Computed values

| crystal | system | functional | remark | relative energy vs. surface H [eV] |
|---|---|---|---|---|
| subsurface interstitial H under the stepped Ru(10-15) surface | the most weakly bound atom of an adsorbed layer of 9.9 H atoms/nm² (10 per cell), with the others left on the surface, most stable site up to 2.15 Å deep | r2SCAN+rVV10 on rescaled rev-vdW-DF2 geometries | the same calculation in rev-vdW-DF2 missed its lab check on pure metals | 0.82 |